We ran AMSET (r2SCAN's bands fitted to HSE06's, with spin-orbit coupling) on CuZn2AlS4 [I-4] (temperature: 300, bands: hse06, carriers: holes, doping: 19) and found that its hole mobility at 300 K (AMSET) is 30 cm²/(V s), its hole mobility μ_h at 300 K along the second-highest-mobility axis (AMSET) is 32 cm²/(V s), its Fröhlich scattering fraction for holes in the impurity-free crystal at 300 K is 93 %, its inverse hole lifetime due to polar phonons in the impurity-free crystal at 300 K is 55.2 per ps, its μ_h (p = 10¹⁹ cm⁻³, 300 K, AMSET) is 21 cm²/(V s) and its p-type conductivity at p = 10¹⁹ cm⁻³ and 300 K (AMSET) is 34 S/cm.
When rock-salt CaO [Fm-3m] (temperature: 300, bands: hse06, carriers: holes, doping: 19) is calculated with AMSET (r2SCAN's bands fitted to HSE06's, with spin-orbit coupling), the hole mobility at 300 K (AMSET) is 14 cm²/(V s), the hole mobility μ_h at 300 K along the second-highest-mobility axis (AMSET) is 14 cm²/(V s), the Fröhlich scattering fraction for holes in the impurity-free crystal at 300 K is 92 %, the inverse hole lifetime due to polar phonons in the impurity-free crystal at 300 K is 74.0 per ps, the μ_h (p = 10¹⁹ cm⁻³, 300 K, AMSET) is 14 cm²/(V s) and the p-type conductivity at p = 10¹⁹ cm⁻³ and 300 K (AMSET) is 23 S/cm.
We ran AMSET without the carriers' screening of phonons (r2SCAN's bands fitted to HSE06's, with spin-orbit coupling) on LiIrS2 [P-3m1] (temperature: 300, bands: hse06, carriers: holes, doping: 19) and found that its hole mobility at 300 K (AMSET) is 41 cm²/(V s), its hole mobility μ_h at 300 K along the second-highest-mobility axis (AMSET) is 51 cm²/(V s), its Fröhlich scattering fraction for holes in the impurity-free crystal at 300 K is 91 %, its inverse hole lifetime due to polar phonons in the impurity-free crystal at 300 K is 42.1 per ps, its μ_h (p = 10¹⁹ cm⁻³, 300 K, AMSET) is 24 cm²/(V s) and its p-type conductivity at p = 10¹⁹ cm⁻³ and 300 K (AMSET) is 39 S/cm.
We ran AMSET (r2SCAN's bands fitted to HSE06's, with spin-orbit coupling) on Li2Ca2Se3 [R-3m] (temperature: 300, bands: hse06, carriers: holes, doping: 19) and found that its hole mobility at 300 K (AMSET) is 21 cm²/(V s), its hole mobility μ_h at 300 K along the second-highest-mobility axis (AMSET) is 24 cm²/(V s), its Fröhlich scattering fraction for holes in the impurity-free crystal at 300 K is 96 %, its inverse hole lifetime due to polar phonons in the impurity-free crystal at 300 K is 110.1 per ps, its μ_h (p = 10¹⁹ cm⁻³, 300 K, AMSET) is 32 cm²/(V s) and its p-type conductivity at p = 10¹⁹ cm⁻³ and 300 K (AMSET) is 52 S/cm.